Calculations on the gas-phase dissociative ionization e⁻ + SiMe3(OiPr) → SiMe2(OiPr) + CH3⁺ + 2 e⁻ with CCSD(T)//ωB97X-D3(BJ) (remark: not checked against measurements) yield a thermochemical threshold energy at 0 K of 13.79 eV. Calculations on Se-site N (NSe) in MgSe8Zn7 (F-43m, No. 216) (ordered alloy, 16e site, 3 Zn + 1 Mg neighbours at a mean 2.47 Å) with r2SCAN with HSE06 band edges (remark: a further charge may be stable; this method missed its lab check) yield a highest stable charge of 0.00 e and a lowest stable charge of -1 e. Calculations on interstitial Ni in alpha-Al2O3 (R-3c) (charge +1, spin 1/2, about Ci symmetry, nucleus: Al with 6 O at 1.84 to 1.99 Å, 3.68 Å from the atom with the most spin, mean of 2 alike) with r2SCAN on HSE06 geometries (remark: the sign means little, as η is near 1) yield a quadrupole coupling eQVzz/h of ²⁷Al of 2.08 MHz. With DD-PBE0 on HSE06 geometries, we obtain for Sc on Si's site in Si2N2O (Cmc21) (charge 0, spin 1/2, about C1 symmetry, nucleus: N with 2 Si at 1.75 Å and 1 Sc at 2.19 Å, with the most spin) an isotropic ¹⁴N hyperfine coupling a of 25.9 MHz, an axial ¹⁴N hyperfine coupling b (A∥ = a + 2b) of 38.7 MHz, a quadrupole coupling eQVzz/h of ¹⁴N of 5.29 MHz and a net spin on the atom (in its Voronoi cell) of 0.842 electrons. With harmonic transition-state theory on RPBE//rev-vdW-DF2, we obtain for the reaction C2H4* → 2 CH2* on Si-terminated PtSi(011) (axes b < a < c) precovered with 15.8 Si per nm² (slab area 1.58 × 10⁻¹⁴ cm² per cell) (remark: the surface itself rearranges; the layer rearranges into a higher form than its reference, and a lower one may exist; the barrier may be too high, as the path starts above the reactants' lowest state; the search may have missed a lower arrangement of the layer) a log10 of the forward rate constant in s⁻¹ (200 °C) of -10.4, a log10 of the forward rate constant in s⁻¹ (300 °C) of -6.1 and a log10 of the forward rate constant in s⁻¹ (400 °C) of -3.1. Calculations on an O atom (bonded to 4 In; 2.92 Å from the defect) at an O vacancy (charge +2; the missing O was bonded to 4 In; nearest metals In at 2.2 Å, In at 2.4 Å, In at 2.7 Å, In at 2.8 Å and In at 3.5 Å) in amorphous phase of In-Ga-Zn-O with 10:1:1 cation stoichiometry with DFT-r2SCAN (remark: not checked against measurements; a learned potential made the glass; without the cell's charged background, about 0.2 eV higher per unit of positive charge; with the core hole its sign may differ) yield an initial-state O 1s binding-energy shift (relative to its element's mean in the defect-free film) of 0.39 eV and an initial-state O 1s binding-energy shift (relative to the same atom without the defect) of 0.38 eV. Calculations on an individual Zr atom on the (111) surface of Pt with DFT-PBEsol (remark: the same calculation in r2SCAN+rVV10 missed its lab check on metal adatoms) yield an adsorption energy from the free atom (negative if bound) of -8.583 eV. Calculations on Y on Zr's site next to a vacancy of O in monoclinic ZrO2 (P21/c) (charge 0, spin 1/2, on the O site with 3 Zr at a mean 2.09 Å, about C1 symmetry, nucleus: O with 3 Zr at 2.05 to 2.20 Å, 3.77 Å from the atom with the most spin) with PBEsol on HSE06 geometries yield an isotropic ¹⁷O hyperfine coupling a of -4.67 MHz, an axial ¹⁷O hyperfine coupling b (A∥ = a + 2b) of -1.19 MHz, a quadrupole coupling eQVzz/h of ¹⁷O of 0.82 MHz and a net spin on the atom (in its Voronoi cell) of 0.033 electrons. With r2SCAN ΔSCF on HSE06 geometries, we obtain for an O atom (bonded to 1 Si at 1.60 Å and 1 Hf at 2.00 Å with an angle of 127°; 2.9 Å from the defect's centre; 1.2 Å into the amorphous SiO2 from the interface) at an O vacancy with added N (charge -1; 0.8 Å into the orthorhombic Hf0.5Zr0.5O2 from the interface) in a stack of o-phase Hf0.5Zr0.5O2(100) on an amorphous SiO2 layer (remark: atoms' shifts narrowly missed their lab check; one small model of the interface; the alloy is an ordered stand-in; includes this model's interface dipole) a core-level O 1s binding-energy shift (relative to the mean line inside the orthorhombic Hf0.5Zr0.5O2 without the defect) of -0.17 eV. Calculations on the reaction O-BMe2* + NH3 → O-BMe(NH2)* + CH4 (co-reactant's ligand exchange; following O-H* + BMe3 → O-BMe2* + CH4; the grafted B is bonded to one O of the surface) on low-cristobalite SiO2(101) carrying 4.9 single (Q³) SiOH groups per 100 Å² (simulation box cross-sectional area: 1.63 nm2) with transition-state theory on rev-vdW-DF2//r2SCAN+rVV10 (remark: r2SCAN+rVV10 missed its lab check on barriers) yield a log10 of the rate constant of crossing the barrier in s⁻¹ (from the adsorbed state, 300 °C) of -0.5 and a log10 of the rate constant of crossing the barrier in s⁻¹ (from the adsorbed state, 400 °C) of 1.3. Calculations on the reaction SiF2I* → SiFI* + F* on Co/Si-terminated CoSi2(110) with RPBE//rev-vdW-DF2 (remark: not checked against measurements) yield a reaction energy (each species adsorbed separately) of 0.57 eV. With PBEsol on HSE06 geometries, we obtain for the Cl-N pair (ClO–NO) in β-Ga2O3 (charge state +1, total spin 1/2, O sites with CN = 3 (avg. O–Ga 1.91 Å) and CN = 3 (avg. 1.87 Å), point group ≈ C1) a net spin on all the Cl atoms of 0.01 electrons, a net spin on all the Ga atoms of -0.01 electrons, a net spin on all the N atoms of 0.80 electrons and a net spin on all the O atoms of 0.20 electrons. Calculations on the band of the rock of CH3 bonded to Si (mixed with the antisymmetric Si-C stretch of CH3 bonded to Si; the 2nd highest in wavenumber of 3 such; 2 modes per cell) at the reacting site after the step O-H* + SiMe3(NMe2) → O-SiMe3* + HNMe2 on Si0.5Ge0.5(100) with each dimer bearing OH at its Si end and H at its Ge end, on alternating sides from dimer to dimer along the row (computational cell 1.2 nm² in area) with r2SCAN+rVV10 (remark: one random arrangement of the alloy; the product may have lower forms) yield a harmonic wavenumber of the band's lowest mode of 767 cm-1 and a harmonic wavenumber of the band's highest mode of 773 cm-1. With transition-state theory on r2SCAN+rVV10, we obtain for the reaction NH2(g) + H* → NH3(g) (abstraction by a radical) at a surface Si atom on 2 × 1 H-covered (001) surface of cubic 3C-SiC (slab model with a 1.52 nm² lateral cell) (remark: this method missed its lab check on barriers; a higher saddle may lie on the way) a log10 of the rate of crossing the barrier in s⁻¹ (from the gas at 1 Torr, per free site, 1100 °C) of 4.3, a log10 of the rate of crossing the barrier in s⁻¹ (from the gas at 1 Torr, per free site, 1350 °C) of 4.4 and a log10 of the rate of crossing the barrier in s⁻¹ (from the gas at 1 Torr, per free site, 1600 °C) of 4.5. With DD-r2SCAN, we obtain for S on N's site next to interstitial H in wurtzite GaN (P63mc) (net spin 1 μB at charge +1 and 0 μB at charge 0, in a metastable form at charge +1) (remark: one charge is never the lowest (negative U); the pair isn't bound at some charges; such barriers missed their lab check, and real ones can be far lower) a Marcus capture barrier (electron capture at charge +1) of 0.38 eV, a classical capture barrier from the configuration-coordinate curves (hole capture at charge 0) of 0.25 eV and a Marcus capture barrier (hole capture at charge 0) of 0.07 eV. Calculations on an added bromine atom in amorphous TiSi (in one cell, at the highest saddle of the easiest endless path, with nearby atoms Ti 2.40, Ti 2.42, Ti 2.47, Ti 2.68, Ti 3.00 Å away, without zero-point energy) with RPBE on rescaled r2SCAN geometries (remark: not checked against measurements; a saddle's energy may be too low, if the glass itself settled; for H in metallic glasses such barriers are mostly above the measured ones; a learned potential made the glass) yield an activation energy of permeation (per atom, from Br2 gas) of 3.99 eV. With ωB97X-D3(BJ), we obtain for the pre-reactive complex for the oxidative addition reaction NiCl2 + H2S → NiH(SH)Cl2 in the gas phase (in the S = 1 spin state) an entropy at 298 K and 1 bar relative to the separated reactants of -114.5 J/(mol K), a total Hirshfeld charge on the first reactant's atoms of -0.30 e and a net spin population on the first reactant's atoms of 1.90. With transition-state theory on PBEsol with r2SCAN+rVV10's prefactor, we obtain for a single Zn atom adsorbed at the B step edge (triangular microfacet) of Al(111) (remark: the same calculation in r2SCAN+rVV10 missed its lab check on barriers) a rate per path of hopping on the terrace (25 °C) of 6.8e+10 s⁻¹. Calculations on the Si-vacancy pair (SiHf–VO) in ferroelectric orthorhombic HfO2 (charge -3, spin 1/2, on the O site with 3 Hf at a mean 2.10 Å, about C1 symmetry, nucleus: Hf with 7 O at 2.06 to 2.26 Å, 5.48 Å from the atom with the most spin) with DD-PBE0 on HSE06 geometries (remark: the electron may be partly the host's own) yield a net spin on the atom (in its Voronoi cell) of 0.007 electrons. Calculations on an O atom (bonded to 1 In and 2 Ga; 2.61 Å from the defect) at an O vacancy holding one H (charge -1; as H on metal; the missing O was bonded to 1 In, 2 Ga and 1 Zn; nearest metals Zn at 1.6 Å, Ga at 2.0 Å, Ga at 2.1 Å, In at 2.5 Å and Ga at 2.9 Å) in amorphous In-Ga-Zn oxide (In:Ga:Zn = 2:3:1) with HSE06 on r2SCAN geometries (remark: such values missed their lab check; a learned potential made the glass; it may ionize in a larger cell; metals trap two of the electrons, and in HSE06 such forms are almost never as stable as charge +1) yield a quadrupole coupling C_Q of ¹⁷O of 5.58 MHz. With HSE06 (relaxed in HSE06), we obtain for interstitial O in amorphous InGaZnO4 of low density (5.53 g/cm³) (at a site where it rests at charge 0 as a peroxide ion, with O bonded to Zn at 1.96 Å, In at 2.13 Å, and O bonded to In at 2.18 Å, In at 2.24 Å, In at 2.33 Å) (remark: a learned potential made the glass; not checked against measurements, and a related check on crystals missed; one site in one model; includes a lasting rearrangement of the glass) a transition level below conduction band (0/-1) of 0.51 eV, a transition level above valence band (0/-2) of 1.70 eV and a transition level above valence band (0/-1) of 2.14 eV. With r2SCAN+rVV10, we obtain for the m-Hf0.5Zr0.5O2(101) surface (P21/c phase) (water chemical potential of -1.0 eV referenced to the isolated H2O molecule at 0 K, most stable termination found) (remark: not checked against measurements) a water coverage of 4.9 H2O per nm². With r2SCAN with semicore states, we obtain for an O atom (bonded to 2 Ga and 1 Zn at 1.88 to 1.92 Å) in Ga-Zn-O in the amorphous phase (Ga:Zn at. ratio 1:1) (quenched sample no. 6, free of defects) (remark: such values missed their lab check; a learned potential made the glass) a quadrupole coupling C_Q of ¹⁷O of 3.67 MHz. With HISS, we obtain for Ti on Ga's site near the interface of amorphous Al2O3 on amorphous InGaZnO4 (0.5 Å into the amorphous InGaZnO4 from interface 2, at a site bonded to 5 O, Fermi level at the VBM of amorphous InGaZnO4, against hcp Ti and α-Ga) (remark: one site in one model; a hybrid's energy for a metal is a doubtful reference; not checked against measurements) a formation energy (charge +1) of -7.29 eV and a formation energy (charge 0) of -3.63 eV. With HSE06 on r2SCAN+rVV10 geometries, we obtain for polar orthorhombic (Pca21) Hf0.5Zr0.5O2 with Ge on 6.25% of the cation sites and Ce on 6.25% of the cation sites (stress-free, one quasi-random Hf14Zr14Ge2Ce2O64 cell, lowest unconstrained path found for polarization reversal in 32 formula units) a computed band gap (at the transition state) of 4.0 eV. Calculations on the intermediate in NH3-assisted hydrolysis of the Ge-Si bond of GeH3-SiH3, a SiGe cluster model, in aqueous solution (3 further explicit waters, etchant at 1 mol/L, direct path with no adduct; at this point: with the bond broken and a new group on the center) with ωB97M-V/SMD//B3LYP-D4 yield an intrinsic atomic orbital charge on the central Ge of 0.81 e, an intrinsic atomic orbital charge on the leaving Si of -0.28 e and a Ge-O Wiberg bond order (new bond) of 0.72. With DFT-r2SCAN, we obtain for Cd-site Hg (HgCd) in zincblende CdTe (in the q = 0 charge state) a Bader charge of Te (mean over 4 atoms 2.8 Å from the defect's centre) of -0.49 e, a Bader charge of Cd (mean over 11 atoms 4.6 Å from the defect's centre) of 0.59 e and a Bader charge of Te (one atom 5.4 Å from the defect's centre) of -0.59 e. Calculations on a freestanding 0.97 nm (010) film of HfSi2 (Cmcm, No. 63) (6-atomic-layer slab, Si-terminated on both sides, unrelaxed spacing of 2.10 Å to the subsurface Hf layer, T = 300 K, transport along [001], projected onto atomic spheres) with DFT-r2SCAN yield a share of the ballistic conductance (layer 1 from the top, Si) of 22.6 %, a share of the ballistic conductance (layer 2 from the top, Hf) of 23.5 % and a share of the ballistic conductance (layer 3 from the top, Si) of 3.9 %. Calculations on an O atom (bonded to 3 In and 1 Ga; 3.05 Å from the defect) at an O vacancy holding one H (charge -1; as H on metal; the missing O was bonded to 2 In and 1 Ga; nearest metals In at 1.9 Å, In at 1.9 Å, Ga at 1.9 Å, In at 3.3 Å and Ga at 3.5 Å) in amorphous In-Ga oxide (In:Ga = 1:2) with DFT-r2SCAN (remark: such values missed their lab check; a learned potential made the glass; metals trap two of the electrons, and in HSE06 such forms are almost never as stable as charge +1) yield a quadrupole coupling C_Q of ¹⁷O of 2.62 MHz and a field-gradient asymmetry η of 0.38. With PBEsol ΔSCF on r2SCAN geometries, we obtain for a Hf atom (bonded to 6 O at 1.94 to 2.23 Å; 2.9 Å from the defect's centre; 3.0 Å into the monoclinic HfO2(010) from the electrode's outer plane) at H on O's site (2.0 Å into the monoclinic HfO2(010) from the electrode's outer plane) in a stack of monoclinic HfO2(010) between TiN(001) electrodes with 7.5 more O per nm² (remark: atoms' shifts narrowly missed their lab check; one small model of the interface; includes a wider rearrangement of the stack; atoms move off their sites; the shift's zero is unsure by a few tenths of an eV; the frozen core made Hf's shifts 21% too large in test molecules) a core-level Hf 4f binding-energy shift (relative to the mean line 3 to 5.5 Å from the metal in the monoclinic HfO2(010) without the defect) of -0.18 eV, an initial-state part of the Hf 4f shift (relative to the mean line 3 to 5.5 Å from the metal in the monoclinic HfO2(010) without the defect) of -0.12 eV and a final-state (screening) part of the Hf 4f shift (relative to the mean line 3 to 5.5 Å from the metal in the monoclinic HfO2(010) without the defect) of -0.06 eV. Calculations on a Ge vacancy (charge -1; spin moment 1 μB; 2.1 Å into the Si0.75Ge0.25 from the interface; nearest its centre are Si at 0.8 Å, Si at 2.1 Å and O at 2.2 Å) in a stack of SiO2-capped Si0.75Ge0.25(001) pseudomorphically strained to silicon with PBEsol on HSE06 geometries (remark: atoms' shifts narrowly missed their lab check; one small model of the interface; the alloy is an ordered stand-in) yield an initial-state Si 2p binding-energy shift caused by the defect (one atom 3.3 Å from the defect's centre) of -0.21 eV, an initial-state Si 2p binding-energy shift caused by the defect (mean over 3 atoms 3.7 Å from the defect's centre) of -0.28 eV, an initial-state Si 2p binding-energy shift caused by the defect (one atom 3.8 Å from the defect's centre) of 0.19 eV, an initial-state Si 2p binding-energy shift caused by the defect (one atom 3.9 Å from the defect's centre, the lower in value of 2 sorts there) of -0.56 eV, an initial-state Si 2p binding-energy shift caused by the defect (mean over 2 atoms 3.9 Å from the defect's centre, the higher in value of 2 sorts there) of -0.39 eV and an initial-state Si 2p binding-energy shift caused by the defect (one atom 4.0 Å from the defect's centre) of -0.36 eV. With harmonic transition-state theory on RPBE//rev-vdW-DF2, we obtain for the reaction Mo(C6H6)(CO)3* + O* → Mo(cyclo[CCHCHCHCHCH])(CO)3* + OH* on Mo(110) precovered with 9.1 O per nm² (slab area 1.75 × 10⁻¹⁴ cm² per cell) (remark: the barrier may be far too high, as the path may not begin at the reactant's lowest pose; may be too fast, as any rise to the separated fragments isn't counted) a log10 of the forward rate constant in s⁻¹ (200 °C, per site at unit coverages) of -19.5, a log10 of the forward rate constant in s⁻¹ (300 °C, per site at unit coverages) of -13.7 and a log10 of the forward rate constant in s⁻¹ (400 °C, per site at unit coverages) of -9.6.